Computed values

Compound  Space group  Functional  Result
C16H12Cl4N2  P21/c  r2SCAN + spin-orbit coupling  spin-splitting energy ΔE (VB) 0.00 meV; valence-band spin-splitting constant 0.00 eV Å; conduction-band spin splitting Δc 0.00 meV; conduction-band spin-splitting coefficient α 0.00 eV Å
AlAuS2  Ibam  r2SCAN + spin-orbit coupling  spin-splitting energy ΔE (VB) 0.00 meV; valence-band spin-splitting constant 0.00 eV Å; conduction-band spin splitting Δc 0.00 meV; conduction-band spin-splitting coefficient α 0.00 eV Å
inverse spinel magnesium orthostannate  Imma  r2SCAN + spin-orbit coupling  spin-splitting energy ΔE (VB) 0.00 meV; valence-band spin-splitting constant 0.00 eV Å; conduction-band spin splitting Δc 0.00 meV; conduction-band spin-splitting coefficient α 0.00 eV Å
Br6CdLi2Sn  R3  r2SCAN + spin-orbit coupling  spin-splitting energy ΔE (VB) 37 meV; conduction-band spin splitting Δc 7 meV; conduction-band spin-splitting coefficient α 0.17 eV Å
O9W2Y2  P21/c  r2SCAN + spin-orbit coupling  spin-splitting energy ΔE (VB) 0.00 meV; valence-band spin-splitting constant 0.00 eV Å; conduction-band spin splitting Δc 0.00 meV; conduction-band spin-splitting coefficient α 0.00 eV Å
KNi2S3  R-3m  r2SCAN + spin-orbit coupling  spin-splitting energy ΔE (VB) 0.00 meV; valence-band spin-splitting constant 0.00 eV Å; conduction-band spin splitting Δc 0.00 meV; conduction-band spin-splitting coefficient α 0.00 eV Å
FO4TeY  C2/m  r2SCAN + spin-orbit coupling  spin-splitting energy ΔE (VB) 0.00 meV; valence-band spin-splitting constant 0.00 eV Å; conduction-band spin splitting Δc 0.00 meV; conduction-band spin-splitting coefficient α 0.00 eV Å
Li3PoO3(OH)  P21/m  r2SCAN + spin-orbit coupling  spin-splitting energy ΔE (VB) 0.00 meV; valence-band spin-splitting constant 0.00 eV Å; conduction-band spin splitting Δc 0.00 meV; conduction-band spin-splitting coefficient α 0.00 eV Å